DFT results

According to DFT (r2SCAN), HfFe5S6 (P-31m) (remark: not the ground state) has a N(E) within ~0.4 eV of E_F of 0.385 states/eV per atom, a degree of spin polarisation around E_F of -62.41 %, a highest zone-center phonon frequency of the computed cell of 348.7 cm⁻¹ and a largest single-site spin moment (m_max) of 3.070 μB. At the DFT (r2SCAN) level, Ta4CuAgAl6 (C2/m, no. 12) shows a N(E) within ~0.4 eV of E_F of 0.387 states/eV per atom. According to r2SCAN+rVV10, Co4Al3Ge (Pmmm) has a N(E) within ~0.4 eV of E_F of 0.383 states/eV per atom, a degree of spin polarisation around E_F of 45.16 % and a largest single-site spin moment (m_max) of 0.646 μB. According to OFR2, Zr8LiPdAg2 (I4/mmm, no. 139) (shear strain of +4.5% between the [100] and [001] directions) has a N(E) within ~0.4 eV of E_F of 0.749 states/eV per atom. According to hybrid DFT (HSE06), tin telluride (SnTe) (P63/mmc, no. 194) has a N(E) within ~0.4 eV of E_F of 0.157 states/eV per atom and a highest zone-center phonon frequency of the computed cell of 135.6 cm⁻¹. At the DFT (r2SCAN) level, Sr4Au6GaSi (Fmm2, no. 42) shows a N(E) within ~0.4 eV of E_F of 0.439 states/eV per atom and a highest zone-center phonon frequency of the computed cell of 309.0 cm⁻¹. According to DFT (r2SCAN), In4Au4BiSb3 (P-43m, no. 215) (remark: doubtful) has a N(E) within ~0.4 eV of E_F of 0.518 states/eV per atom. According to DFT (r2SCAN), Li2CdTi6C3 (Cm, no. 8) (remark: doubtful: the cells may be in different spin or electronic states, so their differences needn't come from the stated change) has a N(E) within ~0.4 eV of E_F of 0.555 states/eV per atom. At the DFT (r2SCAN) level, AuSnSb (F-43m) (remark: doubtful) shows a N(E) within ~0.4 eV of E_F of 0.308 states/eV per atom. At the DFT-PBEsol level, In2SbAlP3As (Pm) shows a N(E) within ~0.4 eV of E_F of 0.124 states/eV per atom and a highest zone-center phonon frequency of the computed cell of 434.7 cm⁻¹. According to DFT (r2SCAN), HfMoGe (Pnma, no. 62) (ε_[010] = +1.5%, uniaxial) has a N(E) within ~0.4 eV of E_F of 0.412 states/eV per atom, an energy difference ΔE with respect to the unstrained lattice of 1.669 meV/atom and a uniaxial stress σ (positive in tension) of 2.126 GPa. At the mBEEF level, MnGaSn (I4mm, no. 107) (biaxially strained by +1% in the (001) plane) shows a N(E) within ~0.4 eV of E_F of 0.552 states/eV per atom and a largest single-site spin moment (m_max) of 3.873 μB. At the PBEsol+SOC level, ordered Y3Sn0.5Ge0.5C (Fm-3m, no. 225) shows a N(E) within ~0.4 eV of E_F of 0.429 states/eV per atom. According to DFT (r2SCAN), Ba3Mg3Pd3ZnCd2 (Cm, no. 8) has a N(E) within ~0.4 eV of E_F of 0.535 states/eV per atom, a highest zone-center phonon frequency of the computed cell of 274.8 cm⁻¹ and an enthalpy of mixing ΔH_mix from the R3m end members BaMgPdZn and BaMgPdCd of 1.536 meV/atom. According to optB88-vdW, Rh3AgGa2 (P4/mmm, no. 123) has a N(E) within ~0.4 eV of E_F of 0.490 states/eV per atom. According to vdW-DF2, Y6In3PN2 (C2/m) has a N(E) within ~0.4 eV of E_F of 0.494 states/eV per atom. At the DFT (r2SCAN) level, WIr3O8 (R-3) shows a N(E) within ~0.4 eV of E_F of 0.298 states/eV per atom. According to mBEEF, TaRh3 (R-3m, no. 166) has a N(E) within ~0.4 eV of E_F of 0.471 states/eV per atom. At the DFT-PBEsol level, Mg4Sc3Ag (Im-3m, no. 229) shows a N(E) within ~0.4 eV of E_F of 0.896 states/eV per atom, an isotropic shear modulus μ (Hill approximation) of 28.59 GPa, a polycrystalline Young's modulus (Hill) of 72.66 GPa, a highest zone-center phonon frequency of the computed cell of 281.5 cm⁻¹ and a Hill-averaged Poisson ratio of 0.271. According to DFT (r2SCAN), Ta2Ga5Co (C222, no. 21) has a N(E) within ~0.4 eV of E_F of 0.403 states/eV per atom, a degree of spin polarisation around E_F of -14.11 %, a highest zone-center phonon frequency of the computed cell of 259.8 cm⁻¹, a largest single-site spin moment (m_max) of 1.812 μB and an enthalpy of mixing ΔH_mix from the I4/mmm end members TaCo3 and TaGa3 of 37.83 meV/atom. According to DFT-PBEsol, Ba3Sc2ZrO9 (P-3m1) (+1.5% biaxial strain in the (11-20) plane) has a N(E) within ~0.4 eV of E_F of 0.806 states/eV per atom, an energy difference ΔE with respect to the unstrained lattice of 4.746 meV/atom and a ⟨σ_∥⟩ (tension positive) of 3.419 GPa. According to HISS, ordered Ga2.5Al0.5N2Sb (P3m1, no. 156) (remark: doubtful) has a N(E) within ~0.4 eV of E_F of 0.153 states/eV per atom. At the DFT-PBEsol level, Nb8Ni3Ru (C2/m, no. 12) (biaxially strained by -3% in the (001) plane) shows a N(E) within ~0.4 eV of E_F of 0.985 states/eV per atom, an energy difference ΔE with respect to the unstrained lattice of 23.72 meV/atom and a ⟨σ_∥⟩ (tension positive) of -8.282 GPa. At the DFT (LDA) level, Zr3O (R-3c, no. 167) shows a N(E) within ~0.4 eV of E_F of 0.606 states/eV per atom.